According to PBE, PdAs2 (space group C2/c) has an elastic Debye temperature of 284.0 K.

At the PBEsol level, AgPb (space group P4/nmm, tetragonal) (2/2 SL) shows an elastic Debye temperature of 129.0 K.

According to MACE-MPA-0 (machine-learned potential), Fe2TeSeS2 (space group Pm, monoclinic) (1/1 SL) has an elastic Debye temperature of 406.2 K.

According to GFN1-xTB (tight binding), SiGeC6 (space group P-4m2, tetragonal) (1/1 SL) has an elastic Debye temperature of 1135 K.

According to MACE-MPA-0 (machine-learned potential), Bi2AlRuO6 (space group R3, rhombohedral) (1/1 SL) has an elastic Debye temperature of 311.1 K.

At the MACE-MPA-0 (machine-learned potential) level, FeSeS (space group Pmn2_1, orthorhombic) shows an elastic Debye temperature of 521.6 K.

According to PET-OMat-S+D3(BJ) (machine-learned potential), NaAgIn2Se4 (space group I-4, tetragonal) (1/1 SL) has an elastic Debye temperature of 145.0 K.

At the PET-OMat-S (machine-learned potential) level, MgVAsP (space group P-6m2, hexagonal) (2/2 SL) shows an elastic Debye temperature of 382.9 K.

According to PBEsol, Al2PAs (space group R3m, rhombohedral) has an elastic Debye temperature of 442.8 K.

According to MACE-MPA-0 (machine-learned potential), Cd2SeSO8 (space group Amm2, orthorhombic) (1/1 SL) has an elastic Debye temperature of 308.2 K.

At the PET-OMat-S (machine-learned potential) level, NbWGe2Si2 (space group Cmmm, orthorhombic) shows an elastic Debye temperature of 503.1 K.

At the PET-OMat-S (machine-learned potential) level, InGaSb2 (space group P-4m2) (2 + 2 superlattice) shows an elastic Debye temperature of 207.7 K.

According to PET-OMat-S (machine-learned potential), Cd2Mg2SeTe3 (space group Pmm2, orthorhombic) has an elastic Debye temperature of 177.9 K.

At the MACE-MPA-0 (machine-learned potential) level, Ga3AlN2SbP (space group Cm, monoclinic) (1/1 SL) shows an elastic Debye temperature of 278.5 K.

At the SevenNet-l3i5 (machine-learned potential) level, LaScTaNbO8 (space group Cm, monoclinic) (1/1 SL) shows an elastic Debye temperature of 381.1 K.

According to GFN1-xTB (tight binding), SnGeSi4 (space group Pmma, orthorhombic) (2/2 SL) has an elastic Debye temperature of 352.3 K.

According to PET-OMAD-S (machine-learned potential), Au3CuSn2Sb2 (space group P2/m, monoclinic) (1/1 SL) has an elastic Debye temperature of 175.6 K.

According to PET-OMat-S (machine-learned potential), Ga4PAsBi2 (space group Cm, monoclinic) has an elastic Debye temperature of 218.6 K.

According to SevenNet-0 (machine-learned potential), MnCoAs2P2 (space group P2/m, monoclinic) (1/1 SL) has an elastic Debye temperature of 370.6 K.

According to SevenNet-l3i5 (machine-learned potential), PdCoSi2 (space group Pmmn, orthorhombic) has an elastic Debye temperature of 315.2 K.

According to PET-MAD-S 1.6 (machine-learned potential), AlGaNP (space group Pc, monoclinic) (2/2 SL) has an elastic Debye temperature of 544.8 K.

According to SevenNet-0 (machine-learned potential), Mn2Al2SiGe (space group P4mm, tetragonal) (1/1 SL) has an elastic Debye temperature of 292.2 K.